Calculated properties

## (0001) face of beta-Si3N4 bearing 6.0 chlorine atoms and 6.0 NH groups per square nanometer, etch step (*N)2(*NH)SiCl + HCl(g) → (*N)2SiCl2···*NH2 (HCl adding across the Si-N back bond (to *NH)), 1.50 nm² slab model
r2SCAN+rVV10 results
remark: charges from the smooth valence density
Bader charge of the reacting Si atom at the transition state: 2.97 e
Bader charge of the reacting N atom at the transition state: -1.82 e
Bader charge of the reacting Cl atom at the transition state: -0.71 e
Bader charge of the reacting H atom at the transition state: 0.53 e

## atomic P on the stepped Mo(321) surface, 1.8 P atoms/nm², most stable site
rev-vdW-DF2 results
remark: this method missed its lab check on pure metals
adsorption energy (P taken from gaseous PH3 minus 3/2 H2, negative if exothermic): -2.76 eV

## ferroelectric Pca2_1 HfO2(001) film sandwiched between V-terminated VN(111) electrodes under short-circuit conditions, 8 cation monolayers, rocksalt VN epitaxially strained to the ferroelectric, atomically sharp interfaces, monodomain, P referenced to the Fm-3m fluorite phase
PBEsol on r2SCAN+rVV10 geometries results
remark: not checked against measurements
out-of-plane electric field in the film (negative if it opposes the polarization): 1.8 MV/cm

## bare Ru(0001), C atom (bonded to H and 2 C, and to Ru of the surface) of intact adsorbed hexafluoroacetylacetone (enol), coverage 0.99 per nm²
r2SCAN+rVV10 results
bond length C-H: 1.09 Å
shortest bond length C-C: 1.44 Å
longest bond length C-C: 1.47 Å
bond length C-Ru (to the surface): 2.25 Å
height above the adsorbate-free surface's top heavy atom: 2.1 Å

## O vacancy with added H near the interface of amorphous HfO2 on monolayer WSe2, 2.0 Å from interface 1 on the amorphous HfO2 side
HSE06+D3(BJ) results
remark: one site in one model; the defect moves or rebonds away from this site; includes a wider rearrangement of the stack; a lower structure may be missing; the passivant doesn't stay bonded at the defect; a nearby site is lower; a lower state of another sort isn't counted; an unsure charge correction; not checked against measurements
binding energy (positive if bound) relative to interstitial H 5.3 Å into the amorphous HfO2 (Fermi level at the VBM of monolayer WSe2): 0.47 eV

## the gas-phase dissociative ionization e⁻ + CHF2I → CHF2⁺ + I + 2 e⁻
B2GP-PLYP-D3(BJ)//ωB97X-D3(BJ) results
remark: this method's mean absolute error is over its lab check's limit
thermochemical threshold energy at 0 K: 10.84 eV

## periclase (magnesium oxide), C replacing O (C_O), charge state -2, free-carrier scattering neglected, defect concentration 1 × 10²⁰ cm⁻³, T = 300 K, RTA
HSE06 (partly with r2SCAN force constants) + T-matrix and Boltzmann transport results
remark: the same calculation in r2SCAN missed its lab check on dopants that give free carriers; the defect's scattering is probably a little low
phonon frequency (below which 50% of the heat is carried): 5.6 THz
phonon mean free path (below which 50% of the heat is carried): 45 nm

## the reaction Si(CH3)(OH)* → SiCH3* + OH* on W(110)
r2SCAN+rVV10//rev-vdW-DF2 results
remark: not checked against measurements
reaction energy (each species adsorbed separately): -0.87 eV